DFT results

## am-InGaZnO4, O atom (bonded to 1 In and 3 Zn; to 1 In and 2 Zn without the defect; 2.75 Å from the defect) at interstitial H (charge -1; as H on metal; nearest metals Zn at 1.6 Å, In at 1.9 Å, Zn at 2.6 Å, Ga at 3.0 Å and In at 3.3 Å)
r²SCAN results
remark: such values missed their lab check; a learned potential made the glass; usually not the lowest form at this charge
¹⁷O C_Q: 2.68 MHz
EFG asymmetry parameter η: 0.82